Simulation summary

* CsI2 in C2/m, +2% biaxial strain in the (100) plane, other dimensions held: DFT-PBEsol mean clamped-ion dielectric constant 4.357, isotropically averaged refractive index n(λ → ∞) 2.087
* PbSi3C3Sn in Pm, No. 6, (001) plane strained biaxially by +1%: DFT (r2SCAN) wavenumber of the lowest-lying optical phonon at the Brillouin zone centre (negative if imaginary) 71.99 cm-1
* PtGe2 in Pnnm, No. 58, +3.6% strain along [001], no Poisson relaxation: HSE12 DOS within ~0.2 eV of E_F 0.278 states/eV per atom, E_strain 10.75 meV per atom, uniaxial stress (+ tensile, − compressive) 4.793 GPa
* Pb5C4Ge in I-4, No. 82: PET-MAD-S 1.6 (machine-learned potential) wavenumber of the lowest-lying optical phonon at the Brillouin zone centre (negative if imaginary) 59.17 cm-1
* In2Al2PAs3 in R3m, +3.38% shear strain between [1-100] and [11-20]: hybrid DFT (HSE06) wavenumber of the lowest-lying optical phonon at the Brillouin zone centre (negative if imaginary) 45.80 cm-1
* GaB3N3As in P3m1: hybrid DFT (HSE06) volume per atom 9.1 Å³ per atom
* CuAlGaS3Br in Cm, +1.5% shear strain between [001] and [010]: hybrid DFT (HSE06) calculated band gap E_g 2.48 eV
* WO3 in P-42_1m, No. 113: DFT-PBEsol (remark: without LO-TO splitting) ω_max(Γ) 1038 cm-1
* LiLuTe2 in R-3m: hybrid DFT (HSE06) (remark: doubtful: it includes the strain energy of another functional's geometry) enthalpy of formation -1.46 eV per atom
* MoPt2-type Ni2V: vdW-DF-cx DOS within ~0.2 eV of E_F 0.852 states/eV per atom, mean magnitude of the group velocity on the Fermi surface 3.490 10⁵ m/s
* Zr2HfS3Se3 in P3m1, No. 156: HSEsol calculated band gap E_g 1.25 eV
* Zn4Be4S5Se3 in R3m, No. 160: r2SCAN+D3(BJ) calculated direct gap E_g,dir 2.716 eV